{"compound": "an interstitial O2 molecule in amorphous InGaZnO4 of low density (5.53 g/cm³)", "system": "at a site beside a void where it rests at charge 0 as a triplet O2 molecule, with O bonded to no metal, and O bonded to Zn at 2.38 Å", "method": "DD-PBE0", "remark": "a learned potential made the glass; not checked against measurements, and a related check on crystals missed; one site in one model", "(0/−2) level's depth below the conduction band minimum [eV]": 0.83, "(0/−1) level's depth below the conduction band minimum [eV]": 1.03, "(−1/−2) level's depth below the conduction band minimum [eV]": 0.62}
{"compound": "O interstitial in amorphous In-Ga-Zn-O (In:Ga:Zn = 2:1:2)", "system": "where the defect of charge 0 is a peroxide species, each O coordinated to Zn and In, the first at 2.00 and 2.14 Å, the second at 1.93 and 2.27 Å, respectively", "method": "DFT-r2SCAN", "remark": "a learned potential made the glass; not checked against measurements, and a related check on crystals missed; the RPA puts such levels lower in energy; one site in one model", "(0/−2) level's depth below the conduction band minimum [eV]": 0.22}